First-principles data

At the DFT (r2SCAN) level, cadmium(II) telluride (F-43m, no. 216) (in compression along [100], other stresses relaxed) shows a strain energy at 24% compressive strain of 101.8 meV per atom, a strain energy at 26% compressive strain of 116.6 meV per atom and a strain energy at 28% compressive strain of 132.8 meV per atom.
According to r2SCAN+rVV10, monoclinic (P21/c) HfO2 with Nd on 6.25% of the cation sites and compensating vacancies on 1.56% of the O sites (clamped to the polar phase's (001) plane at 0% biaxial strain, in its own lowest orientation, one quasi-random Hf30Nd2O63 cell) has an ECN of Nd of 6.2, an average bond distance of Nd to its bonded neighbors of 2.315 Å, an ECN of Hf of 6.6, an average bond distance of Hf to its bonded neighbors of 2.125 Å, an ECN of O of 3.4 and an average bond distance of O to its bonded neighbors of 2.131 Å.
According to hybrid DFT (HSE06), mercury on the silicon site (Hg_Si) in 4H-carborundum (4H polytype, charge 0, spin 1, on the hexagonal site of Si, about Cs symmetry, nucleus: C with 4 Si at 1.88 to 1.89 Å, 2.88 Å from the atom with the most spin, mean of 2 alike) has a ¹³C hyperfine A-tensor eigenvalue closest to zero of 4.80 MHz, a ¹³C hyperfine principal value A2 (intermediate in magnitude) of 4.88 MHz, a principal ¹³C hyperfine coupling constant of largest magnitude of 12.3 MHz and a core polarisation term of the ¹³C isotropic HFCC of -2.59 MHz.
At the r2SCAN+rVV10 level, the etch step ClF3(g) → ClF2 (on 1 O) + F (on 1 Zr) (ClF3 breaking its Cl-F bond) on pristine monoclinic ZrO2(-111) (1.33 nm² cell) shows a ZPE correction to the reaction energy (separated reactants → product) of 0.01 eV.
According to rev-vdW-DF2, the surface reaction CH3CH(CH3)OH* → CH3C(CH3)OH* + H* over Rh(111) in the presence of 1.9 adsorbed acac groups per nm² (1.57 nm² cell, acac: acetylacetonate) (remark: this method missed its lab check on clean surfaces' barriers; the barrier may be too high, as the path starts above the reactants' lowest state) has an Ea from the adsorbed reactant of 1.14 eV.
According to transition-state theory on r2SCAN+rVV10, the reaction Si-Si + NH3 → Si-NH2 + H-Si of one molecule with one Si-Si bond in a-SiOₓ (x = 1.75, Si40O70 model) (at one 2.32 Å bond picked as typical, with the attacked Si bonded to 3 O and 1 Si, and the leaving Si to 2 O and 2 Si at angles of 106°, 106° and 117° to the bond) (remark: not checked against measurements; the glass is a bond-switching model; other bonds change too; may be several orders of magnitude too high; the search may have missed a lower form; no tunnelling or back reaction) has a log10 of the number of reactions per bond per second at 25 °C when equilibrated with the gas at 1 bar of -43.5.
At the HSE06 ΔSCF level, a Si atom (bonded to 3 O at 1.69 to 1.78 Å and 1 Zr at 3.26 Å; 1.3 Å from the defect's centre; 0.7 Å into the amorphous SiO2 from the SiO2/Hf0.5Zr0.5O2 interface nearest the channel's lower face) at an O vacancy (charge 0; 0.1 Å into the amorphous Hf0.5Zr0.5O2 from the SiO2/Hf0.5Zr0.5O2 interface nearest the channel's lower face) in a stack of Hf0.5Zr0.5O2/SiO2 on Si(001) (remark: atoms' shifts narrowly missed their lab check; one small model of the interface; the frozen core made Si's shifts 12% too large in test molecules; includes this model's interface dipole) shows a ΔEB(Si 2p) referenced to the mean EB inside the Si without the defect of 2.70 eV.
According to RPBE-D3//r2SCAN+rVV10, Si(OEt)4 adsorbed on chlorinated rutile TiO2(110), with 2.6 terminal Cl and 2.6 bridging Cl per nm² (coverage 0.87 per nm², intact) (remark: not checked against measurements; depends on the slab's thickness) has an adsorption energy E_ads (negative = exothermic) of -0.96 eV.
At the DFT (r2SCAN) level, a Ga atom (bonded to 4 O; 2.67 Å from the defect) at an O vacancy with one H 3.5 Å away (charge -1; as H on metal; the missing O was bonded to 2 In and 1 Zn; the metals nearest to the vacant site are In at 1.6 Å, Zn at 1.7 Å, Zn at 1.8 Å, In at 3.6 Å and Zn at 4.0 Å) in In-Ga-Zn oxide (amorphous, 2:1:2 metal atomic ratio) (remark: not checked against measurements; a learned potential made the glass; metals trap two of the electrons, and in HSE06 such forms are almost never as stable as charge +1; without the cell's charged background, about 0.2 eV higher per unit of positive charge; with the core hole its sign may differ) shows an initial-state Ga 1s core-level shift (CLS) from the mean Ga binding energy in the defect-free film of 0.04 eV and a Ga 1s binding energy shift without final-state effects, relative to the same atom in the absence of the defect of -0.05 eV.
According to transition-state theory on HSE06-D3(BJ)//r2SCAN+rVV10, the reaction H2O(g) → OH* + H* (dissociative adsorption; OH goes to the In atom and H to the P atom) at two bonded surface atoms (bare In and bare P) on bare InP (110) surface (1.47 nm² cell) (remark: r2SCAN+rVV10 missed its lab check on barriers) has a common logarithm of the reaction rate in s⁻¹ per open site under 1 Torr of reactant gas at 400 °C of -2.5, a common logarithm of the reaction rate in s⁻¹ per open site under 1 Torr of reactant gas at 550 °C of -1.6, a common logarithm of the reaction rate in s⁻¹ per open site under 1 Torr of reactant gas at 700 °C of -0.9, a log10 of the first-order rate constant in s⁻¹ for barrier crossing from the adsorbed state at 400 °C of 1.4, a log10 of the first-order rate constant in s⁻¹ for barrier crossing from the adsorbed state at 550 °C of 3.4 and a log10 of the first-order rate constant in s⁻¹ for barrier crossing from the adsorbed state at 700 °C of 4.9.
At the r2SCAN+rVV10 level, the reaction Se-Se + H2S → Se-SH + H-Se of one molecule with one Se-Se bond in GeSe2 (amorphous) (at one 2.35 Å bond picked as typical, with the attacked Se bonded to 1 Se and 1 Ge, and the leaving Se to 1 Se and 1 Ge at an angle of 94° to the bond, at the transition state) (remark: a learned potential made the glass; the highest of 2 saddles; leaves out any barrier to the bond's final parting; a higher saddle may lie on the way) shows an imaginary frequency ωi of the unstable mode in an otherwise rigid glass of 558 cm-1, a distance between the attacked and leaving Se atoms of 2.35 Å, a Se(attacked)–S(molecule) distance of 3.63 Å, a distance between the attacking molecule's sulfur and the transferring hydrogen of 2.36 Å and a distance of the transferred hydrogen atom from the leaving selenium atom of 1.54 Å.
At the r2SCAN on HSE06 geometries level, the carbon-copper pair (C_O–Cu_i) in alpha-quartz silicon(IV) oxide (charge +2, spin 1/2, about C1 symmetry, nucleus: O with 2 Si at 1.58 to 1.64 Å, 2.81 Å from the atom with the most spin) (remark: may be spin-contaminated; in a test radical the isotropic part was over 25% off the all-electron value) shows a Fermi contact hyperfine coupling a_iso of ¹⁷O of -9.99 MHz and an A_dip(¹⁷O) (A∥ = A_iso + 2A_dip) of -7.27 MHz.